Calculated properties

Crystal; System; Functional; Remark; ²⁹Si isotropic hf coupling (Axx + Ayy + Azz)/3 [MHz]; Anisotropic HF interaction constant b for ²⁹Si (defined by A∥ = a + 2b) [MHz]
Si; Pt at an interstitial site (Pt_i), charge +1, spin 1/2, about C2h symmetry, nucleus: Si with 4 Si at 2.32 to 2.60 Å and 1 Pt at 2.41 Å, 2.6 Å from the atom with the most spin, mean of 4 alike; r2SCAN on HSE06 geometries; "probably depends on the cell's size; the isotropic part lacks core polarization"; -0.12; -2.63
4H-SiC; H at an interstitial site adjacent to antisite C on the Si sublattice (H_i–C_Si), 4H polytype, charge 0, spin 1/2, on the hexagonal site of Si, about Cs symmetry, nucleus: Si with 4 C at 1.88 to 2.00 Å, 3.19 Å from the atom with the most spin; r2SCAN on HSE06 geometries; the isotropic part lacks core polarization; -88.5; -6.35
beta-Si3N4; Mg substituting for Si (Mg_Si), charge -1, spin 1/2, about Cs symmetry, nucleus: Si with 4 N at 1.73 to 1.74 Å, 3.34 Å from the atom with the most spin, mean of 4 alike; HSE06; the isotropic part lacks core polarization; 3.35; -0.54